{"compound": "Ag₃RuSc₄", "space_group": "P4/mmm, #123", "method": "PET-MAD-S 1.6 (machine-learned potential)", "remark": "without LO-TO splitting", "maximum zone-center phonon frequency (no LO-TO splitting) [cm^-1]": 282}
{"compound": "Hf2Ir", "space_group": "I4/mmm", "method": "MACE-MPA-0 (machine-learned potential)", "remark": "without LO-TO splitting", "maximum zone-center phonon frequency (no LO-TO splitting) [cm^-1]": 170}
{"compound": "GaNiTa", "space_group": "P-62m, #189", "method": "DFT (PBEsol)", "remark": "without LO-TO splitting", "maximum zone-center phonon frequency (no LO-TO splitting) [cm^-1]": 292}
{"compound": "In₄AuPdSr₂", "space_group": "Amm2, #38", "method": "DFT (PBEsol)", "remark": "without LO-TO splitting", "maximum zone-center phonon frequency (no LO-TO splitting) [cm^-1]": 154}
{"compound": "V2Mo3", "space_group": "R-3m", "method": "PET-OMAD-S (machine-learned potential)", "remark": "without LO-TO splitting", "maximum zone-center phonon frequency (no LO-TO splitting) [cm^-1]": 267}
{"compound": "ZnNiTi₄", "space_group": "P4/mmm, #123", "method": "PET-OMat-S (machine-learned potential)", "remark": "without LO-TO splitting", "maximum zone-center phonon frequency (no LO-TO splitting) [cm^-1]": 280}
{"compound": "Zn₂Pd₂Zr", "space_group": "P4/mbm, #127", "method": "DFT (PBEsol)", "remark": "without LO-TO splitting", "maximum zone-center phonon frequency (no LO-TO splitting) [cm^-1]": 271}
{"compound": "Pd2Ni6N", "space_group": "Fm-3m", "method": "DFT (PBEsol)", "remark": "without LO-TO splitting", "maximum zone-center phonon frequency (no LO-TO splitting) [cm^-1]": 547}